At the PBEsol level, a (110) superlattice of perovskite SrTiO3 and SrZrO3 (1 and 3 cation planes in turn, stress-free, space group P21) (remark: not checked against measurements) shows a lowest zone-center optical phonon (80-atom cell, no LO-TO splitting) of 67 cm-1 and a highest zone-center optical phonon (80-atom cell, no LO-TO splitting) of 789 cm-1.